Simulation summary

LAK on r2SCAN geometries predicts that the 48 Zn atoms in amorphous In-Zn oxide (In:Zn = 1:2) (defect-free, quenched sample 7) (remark: such values missed their lab check; a learned potential made the glass) has an absolute zinc-67 quadrupolar coupling C_Q averaged over all zinc atoms of 21.6 MHz, a mean absolute value of C_Q (e²qQ/h) for ⁶⁷Zn in the 36 ZnO4 polyhedra of 20.9 MHz and a mean absolute value of C_Q (e²qQ/h) for ⁶⁷Zn in the 10 ZnO5 polyhedra of 17.6 MHz.